SOGGA run on triclinic LiCl2 in #2, Mg dopant on a Li site, 1 in 8 finished: calculated E_gap (HOMO-LUMO) = 0.735 eV
r2SCAN run on trigonal Cd4Hg2Se3Te3 in #156 finished: calculated E_gap (HOMO-LUMO) = 0.020 eV
PBEsol run on cubic Cd6SnO8 in #225, neutral O vacancy (5-fold site), 30-atom cell finished: calculated E_gap (HOMO-LUMO) = 0.000 eV
PBEsol run on CdGa6N2P5 in C2, far pair finished: calculated E_gap (HOMO-LUMO) = 0.000 eV
PBEsol run on rhombohedral SrCa2TeO6 in #148, N dopant on an O site, 1 in 18 finished: calculated E_gap (HOMO-LUMO) = 0.389 eV
HSE06 run on Pb6CdTe7 in I4/mmm, Ga substituting for Pb (site 2 of 3), 1 in 12 finished: calculated E_gap (HOMO-LUMO) = 0.000 eV
GAM run on triclinic In4Ga2PAs5 in #1, neutral In vacancy (site 1 of 4), 36-atom cell finished: calculated E_gap (HOMO-LUMO) = 0.000 eV
HSE06 run on tetragonal CaPdBN in #129, S dopant on a N site, 1 in 8 (remark: doubtful: the cell isn't fully relaxed) finished: calculated E_gap (HOMO-LUMO) = 0.000 eV
r2SCAN run on GaAl3As4 in R3m, Pb substituting for Al (site 4 of 6), 1 in 18 finished: calculated E_gap (HOMO-LUMO) = 0.000 eV
r2SCAN+rVV10 run on AuBe5-type UNi5, neutral U on the Ni site (6-fold site), 24-atom cell finished: calculated E_gap (HOMO-LUMO) = 0.000 eV
r2SCAN run on pyrite platinum dinitride, Ni dopant on a N site, 1 in 16 finished: calculated E_gap (HOMO-LUMO) = 0.115 eV
PBEsol run on monoclinic SnPtO4 in #10, Sb dopant on a Sn site, 1 in 4 finished: calculated E_gap (HOMO-LUMO) = 0.000 eV
EV93 run on monoclinic Sr2ZnO2I2 in #12, Sb dopant on a Zn site, 1 in 6 finished: calculated E_gap (HOMO-LUMO) = 0.725 eV
DD-r2SCANH run on γ-dimagnesium silicate, Re dopant on a Mg site, 1 in 8 finished: calculated E_gap (HOMO-LUMO) = 4.001 eV, net magnetic moment of the simulation cell (spin only) = 1 μ_B, maximum spin magnetic moment on a single atom = 0.655 μ_B
rev-vdW-DF2 run on monoclinic In7As5Sb2 in #8, neutral Sb vacancy (site 1 of 2), 42-atom cell finished: calculated E_gap (HOMO-LUMO) = 0.000 eV
r2SCAN run on hexagonal chromium dinitride in #194, neutral Cr vacancy, 54-atom cell finished: calculated E_gap (HOMO-LUMO) = 0.000 eV